Crystal & Symmetry & System & Theory & Remark & Formation energy [eV] \\
\hline
SnIn$_{4}$Zn$_{3}$Ba$_{2}$ & P$\bar{4}$m2 & neutral vacant Zn site (VZn) (5-fold site), supercell size: 30 atoms, reference: pure elements & DFT (PBEsol) & - & 0.3 \\
CuYSi & P6$_{3}$/mmc & neutral native Y interstitial ($\mathrm{Y_{i}}$), supercell size: 24 atoms, reference: pure elements & hybrid DFT (HSE06) & doubtful: it includes the strain energy of another functional's geometry & 3.7 \\
KP$_{2}$BiS$_{6}$ & P2$_{1}$ & neutral vacant Bi site (VBi), supercell size: 40 atoms, reference: pure elements & PET-OMat-S (machine-learned potential) & - & 2.6 \\
Cu$_{11}$NiLa & P$\bar{1}$ & neutral Ni-on-Cu antisite (NiCu) (next to 12 Cu, 1 La and 1 Ni), supercell size: 26 atoms, reference: pure elements & hybrid DFT (HSE06) & doubtful: it includes the strain energy of another functional's geometry & 0.1 \\
Ga$_{5}$As$_{3}$Sb$_{2}$ & I$\bar{4}$m2 & neutral Ga-on-As antisite (GaAs) (site 1 of 2), supercell size: 30 atoms, reference: pure elements & DFT (r2SCAN) & - & 2.0 \\
Ga$_{3}$PdPt$_{4}$Sr$_{2}$ & P$\bar{4}$m2 & neutral vacant Sr site (VSr), supercell size: 30 atoms, reference: pure elements & DFT (r2SCAN) & - & 3.6 \\
BaLiP & P$\bar{6}$m2 & neutral vacant P site (VP), supercell size: 54 atoms, reference: pure elements & r2SCAN+D4 & - & 4.1 \\
AuPd$_{3}$Ca$_{2}$ & R$\bar{3}$m & neutral C in an interstitial position ($\mathrm{C_{i}}$), supercell size: 24 atoms, reference: pure elements & hybrid DFT (HSE06) & doubtful: it includes the strain energy of another functional's geometry & 2.6 \\
CoIr$_{2}$Mo & Cmcm & neutral Co-on-Ir antisite (CoIr), supercell size: 32 atoms, reference: pure elements & DFT (PBEsol) & - & 0.4 \\
SnCoMnTi & F$\bar{4}$3m & neutral Mn-on-Co antisite (MnCo), supercell size: 32 atoms, reference: pure elements & DFT (PBEsol) & - & 0.5 \\
MoCuAl4 & I4/mmm & neutral Mo vacancy, 24-atom cell, from the pure elements & SevenNet-0 (machine-learned potential) & doubtful: it relaxed to a cell whose proportions differ from the given one's by over 8% & 1.7 \\
Al$_{3}$PtTi$_{2}$ & Imma & neutral vacant Ti site (VTi) (next to 10 Al and 2 Ti), supercell size: 24 atoms, reference: pure elements & WC & doubtful: it includes the strain energy of another functional's geometry & 2.4 \\
Al$_{4}$Pd$_{4}$Ca$_{3}$ & I$\bar{4}$2m & neutral Al-on-Pd antisite (AlPd), supercell size: 33 atoms, reference: pure elements & DFT (r2SCAN) & - & 1.4 \\
BaRh6Ge4 & P-6m2 & neutral Ge vacancy (10-fold site), 33-atom cell, from the pure elements & hybrid DFT (HSE06) & doubtful: it includes the strain energy of another functional's geometry & 3.6 \\
Rh$_{6}$MgSi$_{4}$ & P$\bar{6}$m2 & neutral vacant Rh site (VRh) (5-fold site), supercell size: 33 atoms, reference: pure elements & hybrid DFT (HSE06) & doubtful: it includes the strain energy of another functional's geometry & 2.7 \\
Ba3SSe2 & P-3m1 & neutral S-on-Se antisite, 24-atom cell, from the pure elements & PBEsol+D3(BJ) & - & -0.4 \\
GaI$_{2}$ (gallium diiodide) & C2 & neutral vacant Ga site (VGa) (4-fold site), I-rich environment, 48 atoms per supercell & DFT (r2SCAN) & - & 1.1 \\
Al$_{5}$InSb$_{6}$ & Pm & neutral vacant Al site (VAl) (site 5 of 5), supercell size: 24 atoms, reference: pure elements & MACE-MPA-0 (machine-learned potential) & - & 1.5 \\
ZrPbSc$_{2}$O$_{6}$ & R3 & neutral vacant O site (VO) (site 1 of 2), supercell size: 30 atoms, reference: pure elements & vdW-DF & doubtful: it includes the strain energy of another functional's geometry & 6.7 \\
Al$_{5}$Co & I4/mcm & neutral native Co interstitial ($\mathrm{Co_{i}}$), Al-rich environment, 24 atoms per supercell & AM05 & doubtful: it includes the strain energy of another functional's geometry & 0.8 \\
Cd6SeTe5 & P1 & neutral Te vacancy (site 4 of 5), 24-atom cell, from the pure elements & mBEEF & doubtful: it includes the strain energy of another functional's geometry & 2.5 \\
NiZr$_{2}$S$_{4}$ & Cm & neutral vacant Zr site (VZr) (7-fold site), supercell size: 35 atoms, reference: pure elements & r2SCAN+rVV10 & - & 6.1 \\
Zn$_{5}$Ag$_{2}$Au$_{5}$ & C2/m & neutral vacant Au site (VAu) (next to 2 Ag, 3 Au and 7 Zn), supercell size: 36 atoms, reference: pure elements & optB88-vdW & doubtful: it includes the strain energy of another functional's geometry & 0.6 \\
TiHf$_{2}$GeO$_{8}$ & P2/m & neutral vacant O site (VO) (next to 1 Hf and 2 Ti), supercell size: 24 atoms, reference: pure elements & DFT (r2SCAN) & - & 6.1 \\